Calculated properties

Calculations on Rh₇Ga (Fm3̄m, No. 225) with DFT-PBEsol yield a density of states within about 0.2 eV of the Fermi level of 1.023 states/eV per atom, a shear modulus (Hill average) of 145.1 GPa, a Young's modulus (Hill average) of 369.9 GPa, an elastic constant C11 of 405.7 GPa, an elastic constant C12 of 208.1 GPa and an elastic constant C44 of 187.7 GPa.

Calculations on MgZr₃N (Pmmm, No. 47) (-3.6% uniaxial strain parallel to [100]) with DFT-PBEsol yield a density of states within about 0.2 eV of the Fermi level of 0.711 states/eV per atom, an energy relative to the unstrained cell of 14.72 meV/atom and a uniaxial stress, positive in tension of -6.620 GPa.